r2SCAN with HSE06 band edges run on alpha-TeO2, Sr_Te center (remark: a further charge may be stable; a charge may not be stable) finished: highest stable charge state = 0.00 e, minimum stable charge state = -2 e
DD-RSH-CAM run on ordered AlSb0.125As0.875 in #216, Ta_Al center, ordered alloy, 16e site, 4 As neighbours at a mean 2.48 Å (remark: a charge may not be stable) finished: highest stable charge state = 2 e
r2SCAN+rVV10 with HSE06 band edges run on ordered AlSb0.5As0.5 in #115, H_Sb center, alloy with ordered site occupancies (remark: a charge may not be stable) finished: highest stable charge state = 2 e, minimum stable charge state = 0.00 e
r2SCAN with HSE06 band edges run on ordered Sc0.125Al0.875N in #8, Mn_i center, alloy with ordered site occupancies (remark: a lower state may be missing) finished: highest stable charge state = 4 e, minimum stable charge state = -1 e
r2SCAN with HSE06 band edges run on Al7BN8 in #8, Ti_i center, alloy with ordered site occupancies (remark: a lower state may be missing; a further charge may be stable) finished: highest stable charge state = 4 e, minimum stable charge state = -2 e
r2SCAN+rVV10 with HSE06 band edges run on B1 PbS, Br_S center (remark: a further charge may be stable; this method missed its lab check) finished: highest stable charge state = 1 e, minimum stable charge state = 0.00 e
DD-RSH-CAM run on wurtzite CdS, Li_i center (remark: a lower state may be missing; this method missed its lab check) finished: highest stable charge state = 1 e, minimum stable charge state = 0.00 e
HSE06 hybrid DFT run on rhombohedral BaTiO3 in R3m, interstitial Ni (remark: a lower state may be missing; a further charge may be stable; this method missed its lab check) finished: highest stable charge state = 3 e, minimum stable charge state = 0.00 e